Formula & Space group & System & Theory & Result & experiment \\
\hline
Y2Si2O7 & Fd-3m & - & r2SCAN & bulk modulus 244 GPa & Y2Si2O7 (γ, P21/c): bulk modulus 112 GPa (ceramic) \\
NaLaZn2O4 & P21/c & - & HSE06 & computed least direct gap 3.74 eV & - \\
ordered Ba$_{0.5}$Sr$_{0.5}$YAlTiO$_6$ & No. 8 & - & r2SCAN & shear modulus 111 GPa; Young's modulus 277 GPa & - \\
MgZnTe2 & I-42d & wavelength: 455, thickness: 2000, diameter: 80, bias: 5, gap: HSE06, bands: semilocal & HSE06, with r²SCAN's spin-orbit correction & computed band gap in the photodiode 2.54 eV & - \\
MnTi$_2$O$_6$ & No. 58 & - & r²SCAN, with HSE06's ε∞ & highest vibration at Γ, with the longitudinal shift 830 cm⁻¹; static birefringence 4.11 & - \\
AgGaI$_4$ & No. 82 & - & r2SCAN & bulk modulus 8 GPa & - \\
SrPa2O6 & P-3m1 & - & HSE06 & magnetic moment 0.00 μB per atom & - \\
KBaBiUO7 & Imma & temperature: 900, bands: hse06, doping: 19 & Boltzmann transport at a constant relaxation time (r²SCAN's bands fitted to HSE06's, with spin-orbit coupling) & Seebeck coefficient with 10¹⁹ holes per cm³ at 900 K from the bands alone 542 μV/K; conductivity mass with 10¹⁹ holes per cm³ at 900 K 3.81 mₑ; complexity factor with 10¹⁹ holes per cm³ at 900 K 0.5; peak power factor with holes at 900 K for 10 fs 15.5 μW/(cm K²); peak power factor with holes at 900 K for 10 fs along the best axis 23.3 μW/(cm K²); ratio of the best axis's peak power factor with holes at 900 K to the worst axis's at that doping 3.1 & - \\